gaseous FeBr2, name: iron dibromide
functional: G0W0@ωB97X-D3(BJ)//ωB97X-D3(BJ)
remark: not checked against measurements
ionization energy of occupied level 13, counted from the highest, degenerate levels grouped: 23.9 eV

amorphous phase of In-Ga-Zn-O with 1:1:2 cation stoichiometry, O atom (bonded to 1 In and 3 Zn; 3.53 Å from the defect) at an O vacancy (charge 0; the missing O was bonded to 2 In and 2 Zn; nearest metals Zn at 1.6 Å, In at 1.9 Å, In at 2.4 Å, Zn at 2.6 Å and Ga at 3.3 Å)
functional: r2SCAN
remark: not checked against measurements; a learned potential made the glass; with the core hole its sign may differ
ΔE_B(O 1s, initial state) with respect to the pristine-film O average: 0.03 eV
initial-state oxygen 1s core-electron binding energy minus that of the same atom without the defect: -0.13 eV

amorphous phase of In-Ga-Zn-O with 2:1:2 cation stoichiometry, O atom (bonded to 1 In and 2 Zn; 3.40 Å from the defect) at an O vacancy (charge +2; the missing O was bonded to 2 In and 1 Ga; nearest metals Ga at 2.0 Å, In at 2.2 Å, In at 2.5 Å, Ga at 3.3 Å and Zn at 3.6 Å)
functional: r2SCAN
remark: such values missed their lab check; a learned potential made the glass; includes a lasting rearrangement of the glass; the sign means little, as η is near 1
C_Q (e²qQ/h) of ¹⁷O: -1.40 MHz
asymmetry parameter η of the electric field gradient tensor: 0.99

amorphous phase of In-Ga-Zn-O with 2:1:3 cation stoichiometry, O atom (bonded to 4 Zn at 1.90 to 2.14 Å), defect-free, quenched sample 5
functional: LAK on r²SCAN geometries
remark: such values missed their lab check; a learned potential made the glass
C_Q (e²qQ/h) of ¹⁷O: -2.65 MHz